- ordered Hf₀.₈Zr₀.₂S₂ (C2/m, #12), +1.5% shear deformation between [010] and [001]: B3PW91 theoretical band gap 2.13 eV
- BaW₇O₉ (P4/mmm, #123), in the unit cell of BaNb₇O₉: DFT (PBEsol) theoretical band gap 0.00 eV
- Ti2NbS3Te3 (P3m1): r²SCAN+D3(BJ) theoretical band gap 0.00 eV
- BaRuN₃ (Pmc2₁, #26): vdW-DF-cx theoretical band gap 0.00 eV
- Al4SnGeTe2 (I-4), +1.2% uniaxial strain along [110]: DFT (PBEsol) theoretical band gap 0.81 eV
- Sc2OS2 (P4/nmm): HSE06 hybrid DFT theoretical band gap 0.51 eV
- CsMgP (P4/nmm): B3LYP theoretical band gap 2.54 eV
- copper(I) tetracyanoborate (P-43m, #215): DFT-LDA theoretical band gap 3.24 eV
- C₂H₄FNS (P-1, #2), P = 3 GPa: HSE06+D3 theoretical band gap 3.86 eV
- hexagonal InGaO3 (P63/mmc), +2.25% shear strain between [1-100] and [0001]: PBEsol+D3 theoretical band gap 1.46 eV [measured: unstrained InGaO3 (β-Ga2O3 type, C2/m): band gap 3.3 eV (approximate)]
- Ba₂Ag₂ZrSe₄S (Cm, #8): TASK theoretical band gap 0.75 eV
- La12PdAuIn4 (P-62m), -2.25% biaxial strain in the (0001) plane: HSE06 hybrid DFT theoretical band gap 0.00 eV
- Cs₂RbSbF₆ (Fm-3m, #225): PBE0 theoretical band gap 5.88 eV
- Zn₇S₃Te₄ (R3m, #160): HSE06 hybrid DFT theoretical band gap 1.27 eV
- manganese(III) fluoride (Pm-3m, #221): r2SCAN meta-GGA theoretical band gap 0.00 eV
- Sn₂Sb₂Te₃S₂ (Cm, #8), (100) biaxial strain, ε = -4.5%: DFT-LDA theoretical band gap 0.00 eV
- LuBiC₃N₆ (R3, #146): r²SCANh theoretical band gap 3.85 eV
- C₈H₈N₂Se₂ (C2/c, #15), P = 3 GPa: GW (G0W0 from PBEsol) theoretical band gap 1.85 eV
- Ta₂Mo₄C₃ (C2/m, #12), ordered, space group C2/m, 44% unlike pairs: DFT (PBEsol) theoretical band gap 0.00 eV
- GeSi6C7 (Imm2): HSE06 hybrid DFT theoretical band gap 2.15 eV
- Nb₂MnIn (P4/mmm, #123): HSE06 hybrid DFT theoretical band gap 0.00 eV
- Mn2Fe2Ni3 (R3m): PBEsol+DMFT theoretical band gap 0.00 eV
- In2GaAlAs4 (P3m1): B3PW91 theoretical band gap 0.94 eV
- Cr₂FeGaN (P4/mmm, #123), +2.4% biaxial strain parallel to (001), zero out-of-plane strain: DFT-LDA theoretical band gap 0.00 eV
- Fe2P2O7 (C2/m), +1% uniaxial strain along [010]: HSE06 hybrid DFT (remark: doubtful: this method may have relaxed the cell to another structure than the given one) theoretical band gap 1.27 eV
- Sc₄InSeS₂ (P2/m, #10): r²SCAN+rVV10 theoretical band gap 0.00 eV
- InAl3SbAs3 (P1): LC-ωPBE theoretical band gap 5.73 eV
- Zr3Ti3GaBi2 (P-62m): LAK theoretical band gap 0.00 eV
- ScBiO₃ (Pm-3m, #221): HSE06 hybrid DFT theoretical band gap 1.74 eV
- V₈Zn (I4/mmm, #139), -0.5% uniaxial deformation along [100]: r2SCAN meta-GGA theoretical band gap 0.00 eV
- CdZnSeTe (R3m), on the lattice of MgZnSeTe: HSE06 hybrid DFT theoretical band gap 0.87 eV
- scandium monotelluride (P6₃/mmc, #194), +1.5% biaxial strain parallel to (10-10), zero out-of-plane strain: HISS theoretical band gap 0.00 eV